DFT results

Bi atom occupying an Cu site in amorphous Cu50Ta50, mean of the per-site values | PBEsol on r2SCAN geometries (remark: not checked against measurements; a learned potential made the glass; only 2 sites gave a value) | E_sub (vs. bulk Bi and bulk Cu) 1.42 eV
amorphous SiO_x (x = 1.5) in a supercell of composition Si44O66, one Ar atom, lowest-energy solute site in one amorphous cell, centred 3.01 Å from the nearest atom of the solute-free host, minimum solute–host separation r(Ar–O) = 3.06 Å | r2SCAN+rVV10 (remark: not checked against measurements; the glass is a bond-switching model) | incorporation energy relative to the isolated gas species (negative if bound) -0.26 eV | vibrational zero-point contribution to the solution energy E_sol 0.01 eV